[r²SCAN-L] Sc3CoIn in P63/mmc, -0.8% uniaxial strain along [1-100]: electronic density of states near the Fermi level (within about 0.2 eV) = 0.944 states/eV per atom
[MACE-MPA-0 (machine-learned potential)] gamma-TiAl in P4/mmm, +1% uniaxial strain along [001], other dimensions held: E(ε) − E(0) = 0.850 meV per atom, uniaxial normal stress (compression negative) = 1.673 GPa
[r²SCAN] Co2Pt2NiAl5 intermetallic in Amm2, orthorhombic, +1.2% uniaxial strain along [010]: total magnetic moment per atom = 0.2 μB per atom
[r²SCAN] lead chromium fluoride (PbCrF4) in C2/m, monoclinic: harmonic average of the effective mass of holes over crystal directions = 4.162 m0, shear modulus (VRH average) = 21.79 GPa, Young's modulus (Voigt–Reuss–Hill average) = 57.21 GPa, highest spin magnetic moment among all atomic sites = 3.729 Bohr magnetons, isotropic Poisson ratio (VRH) = 0.313, longitudinal wave speed c_L in a polycrystal = 3.661 km/s
[SevenNet-0 (machine-learned potential)] PuIn intermetallic in P4/mmm, tetragonal: formation enthalpy = -0.4 eV atom⁻¹
[PBEsol] manganese rhodium germanide (Mn2Rh3Ge) in P6_3/mmc, hexagonal (remark: not the ground state): softest optical mode frequency at q = 0 (negative if unstable) = -83.19 cm-1
[HSE06] lead mercury sulfide (Pb4HgS5) in R-3m, rhombohedral: calculated bandgap = 1.0 eV
[r²SCAN+D3(BJ)] tantalum molybdenum selenide (Ta3MoSe8) in Imm2, orthorhombic, -0.5% uniaxial strain along [100]: electronic density of states near the Fermi level (within about 0.4 eV) = 0.556 states/eV per atom, E(ε) − E(0) = 0.288 meV per atom, uniaxial normal stress (compression negative) = -0.787 GPa
[LDA] CaZnGa3 intermetallic in I-4m2, tetragonal: mean atomic volume = 18 Å^3/atom
[TASK] Li2AgAsI6 in R-3, rhombohedral, at 4 GPa: calculated smallest direct gap = 2.546 eV
[r²SCAN] zirconium germanide (Zr3Ge4) in Cmcm, orthorhombic: mean atomic volume = 19 Å^3/atom
[rev-vdW-DF2] titanium sulfide (TiS2) in P6_3/mmc, hexagonal: electronic density of states near the Fermi level (within about 0.2 eV) = 0.376 states/eV per atom
[r²SCAN] indium aluminum oxide (InAlO3) in R3c, rhombohedral, -3% biaxial strain in the (10-10) plane, other dimensions held: average nearest-neighbor distance = 1.892 Å, shortest center-to-vertex distance in the In coordination polyhedron = 2.060 Å, first-shell In bond distance (max.) = 2.300 Å
[LDA] SiTe in Imma: mean atomic volume = 30 Å^3/atom
[PBEsol+DMFT] titanium iron silicide (TiFeSi2) in Fm-3m, cubic: largest long-lived d-shell local moment in the paramagnetic state = 0.678 Bohr magnetons, instantaneous d-shell moment (maximum over sites) = 1.774 Bohr magnetons, mass enhancement m*/m = 1.726
[PBEsol] tungsten nitride (WN) in P6_3/mmc, hexagonal: electronic density of states near the Fermi level (within about 0.2 eV) = 0.503 states/eV per atom
[vdW-DF-C09] C2H3P in Cmc21, at 3 GPa: softest optical mode frequency at q = 0 (negative if unstable) = 103.1 cm-1
[PET-OMAD-S (machine-learned potential)] Ag2InSeS2 in Cc, monoclinic (remark: without LO-TO splitting): maximum zone-center phonon frequency (no LO-TO splitting) = 305 cm-1
[LDA] MnPtPd2 intermetallic in P4/mmm, tetragonal (remark: without LO-TO splitting): maximum zone-center phonon frequency (no LO-TO splitting) = 237 cm-1
[r²SCAN+rVV10] titanium chloride (TiCl2) in Fmm2, orthorhombic (remark: doubtful): harmonic average of the effective mass of holes over crystal directions = 0.892 m0
[HSE06] ZrNb3CrN5 in Imm2: total magnetic moment per atom = 0.2 μB per atom
[rVV10] Au2ClF3 in P-1, triclinic: B_0 = 29 GPa
[PBEsol] sodium tantalum oxide (NaTaO3) in Cmcm, orthorhombic: calculated bandgap = 2.4 eV [experimental value: NaTaO3 (perovskite): band gap 4.0 eV (approximate value)]
[PET-MAD-S 1.6 (machine-learned potential)] sodium zinc phosphide (NaZnP) in P-6m2, hexagonal: softest optical mode frequency at q = 0 (negative if unstable) = 122.2 cm-1